| Formula | Symmetry | Method | Result |
|---|---|---|---|
| HfNb2N | P4/nmm | PET-MAD-S 1.6 (machine-learned potential) | lowest zone-centre optic mode frequency (negative when imaginary) 65.60 cm-1 |
| Ba2AuCu | No. 225 | LDA (VWN) | density of states within about 0.2 eV of the Fermi energy 0.941 states/eV per atom |